Relaxed structures from a DFT study of a 4-layer stack of GaSe in AbbA CaaC BccB CbbC stacking; sites lettered from the bottom, anions in capitals

They can include metastable forms, forms that only their symmetry keeps from distorting, and reference structures, such as a clean host or a free molecule. Many lattices were held, and may come from another functional.

A free-standing sheet (8 Ga and 8 Se atoms), relaxed in r2SCAN+rVV10:
16
Lattice="3.2484 -1.8754 0 3.2484 1.8754 0 0 0 43" pbc="T T F"
Se 0 0 7.025
Ga 2.166 0 8.188
Ga 2.166 0 10.621
Se 0 0 11.783
Se 4.331 0 15.087
Ga 0 0 16.249
Ga 0 0 18.681
Se 4.331 0 19.843
Se 2.166 0 23.142
Ga 4.331 0 24.305
Ga 4.331 0 26.737
Se 2.166 0 27.9
Se 4.331 0 31.23
Ga 2.166 0 32.394
Ga 2.166 0 34.826
Se 4.331 0 35.989

A free-standing sheet (8 Ga and 8 Se atoms), relaxed in rev-vdW-DF2:
16
Lattice="3.2759 -1.8914 0 3.2759 1.8914 0 0 0 43" pbc="T T F"
Se 0 0 7.034
Ga 2.184 0 8.217
Ga 2.184 0 10.668
Se 0 0 11.852
Se 4.368 0 15.063
Ga 0 0 16.248
Ga 0 0 18.699
Se 4.368 0 19.883
Se 2.184 0 23.091
Ga 4.368 0 24.276
Ga 4.368 0 26.727
Se 2.184 0 27.912
Se 4.368 0 31.173
Ga 2.184 0 32.357
Ga 2.184 0 34.809
Se 4.368 0 35.991

A free-standing sheet (8 Ga and 8 Se atoms), relaxed in optB86b-vdW:
16
Lattice="3.2677 -1.8866 0 3.2677 1.8866 0 0 0 43" pbc="T T F"
Se 0 0 7.04
Ga 2.178 0 8.225
Ga 2.178 0 10.672
Se 0 0 11.858
Se 4.357 0 15.069
Ga 0 0 16.256
Ga 0 0 18.702
Se 4.357 0 19.888
Se 2.178 0 23.095
Ga 4.357 0 24.281
Ga 4.357 0 26.728
Se 2.178 0 27.915
Se 4.357 0 31.158
Ga 2.178 0 32.345
Ga 2.178 0 34.792
Se 4.357 0 35.977

A free-standing sheet (8 Ga and 8 Se atoms), relaxed in LDA:
16
Lattice="3.2099 -1.8532 0 3.2099 1.8532 0 0 0 43" pbc="T T F"
Se 0 0 7.357
Ga 2.14 0 8.524
Ga 2.14 0 10.929
Se 0 0 12.098
Se 4.28 0 15.195
Ga 0 0 16.365
Ga 0 0 18.77
Se 4.28 0 19.939
Se 2.14 0 23.035
Ga 4.28 0 24.206
Ga 4.28 0 26.611
Se 2.14 0 27.781
Se 4.28 0 30.926
Ga 2.14 0 32.096
Ga 2.14 0 34.501
Se 4.28 0 35.668
